| crystal | space group | system | functional | remark | result |
|---|---|---|---|---|---|
| Nb₅Bi | No. 12 | antimony at the bismuth position, 1 of 4 replaced | DFT-HSE06 | doubtful: it includes the strain energy of another functional's geometry | substitution energy -1.1 eV |
| YCrPt₆ | No. 123 | - | DFT-r2SCAN | - | lattice constant a 3.998 Å; lattice constant c 8.033 Å |
| Ta₂Ru | No. 164 | hafnium at the tantalum position (next to 5 Ru and 3 Ta), 1 of 24 replaced | DFT-PBEsol | - | density of states within about 0.4 eV of the Fermi level 0.502 states/eV per atom |
| Cs₃Na₃As₂ | No. 166 | lead at the sodium position, 1 of 12 replaced | DFT-HSE06 | - | calculated widest gap near the Fermi level 0.498 eV; calculated gap between filled and empty levels 0.498 eV |